Simulation summary

Task: estimate the GGA-PBEsol result for W at the Σ3 (112)[1-10] symmetric tilt grain boundary in fcc Cu (one solute atom per 0.63 nm²) (remark: the same calculation in r2SCAN missed its lab check).
Answer: segregation energy from a substitutional site in bulk Cu (negative if bound) (most stable site) -0.22 eV